trigonal PbSi<sub>5</sub>C<sub>6</sub> (P3m1) / PET-OMAD-S+D3(BJ) (machine-learned potential) / Hill-averaged shear modulus G<sub>H</sub> 137.2 GPa / Young's modulus E in the Hill approximation 333.5 GPa / elastic constant C<sub>11</sub> 402.6 GPa / elastic constant C<sub>12</sub> 111.4 GPa / elastic constant C<sub>13</sub> 64.56 GPa / elastic constant C<sub>33</sub> 475.1 GPa
trigonal Pb<sub>2</sub>SnSe<sub>3</sub> (P-3m1) / SevenNet-0 (machine-learned potential) / V/N 29.3 Å3/atom
Ag2AuBi (F-43m) / DFT (PBE) / lowest ω<sub>opt</sub>(Γ) (< 0 if imaginary) 37.33 cm⁻¹
rhombohedral ZrMoN<sub>2</sub> (R-3m), +0.75% isotropic strain within the (10-10) plane / DFT (PBE) (remark: doubtful) / strain-induced change in total energy 1.477 meV per atom
AlB3N4 (R3m), at 0.5 GPa / rVV10 / cell parameter a 2.652 angstrom / c lattice constant 38.43 angstrom / mass per unit volume 2.457 g/cc / average nearest-neighbor distance ⟨d<sub>NN</sub>⟩ 1.564 angstrom / minimum distance from B to its nearest neighbors 1.532 angstrom / longest B bond length in the first coordination shell 1.532 angstrom
tetragonal Sc<sub>3</sub>AlN<sub>4</sub> (P4/mmm) / DFT (PBE) / lowest ω<sub>opt</sub>(Γ) (< 0 if imaginary) -65.69 cm⁻¹
orthorhombic HfZrCr<sub>3</sub>N<sub>5</sub> (Imm2) / PET-OMat-S (machine-learned potential) / ΔE<sub>f</sub> -0.97 eV atom⁻¹
2H-CuInO<sub>2</sub> / GW (G0W0@PBE) / calculated E<sub>g</sub> 1.31 eV